{"formula": "Si(100)-(2×1) surface with all dimers doubly occupied by Cl (one per dimer atom)", "case": "one impact of a neutral 25 eV Kr atom, incident along the surface normal, aim point 0.1 Å from the topmost Si, trajectory 0.75 Å from Cl (1.9 Å above the top) and 0.10 Å from a top Si, T = 0 K", "xc": "RPBE on r2SCAN geometries", "remark": "not checked against measurements; one trajectory, not a mean", "residual energy change ΔE (relaxed slab and departed species at rest minus unperturbed slab and free projectile) [eV]": 5.02}